* NaPtGe (space group Pnma): DFT-r2SCAN net magnetic moment 0.00 μB per atom
* CsLaCdTe3 (space group #63): DFT-HSE06 calculated least direct gap 2.45 eV